## Ni2Al3 (P-3m1), N migration by the interstitial mechanism, at the highest saddle for diffusion in three dimensions, N next to 2 Ni and 4 Al
DFT (r2SCAN) results
shortest N-Ni distance: 1.80 Å
shortest N-Al distance: 1.98 Å
distance of N from the nearest ideal Ni site: 1.36 Å
length of N's hop: 3.01 Å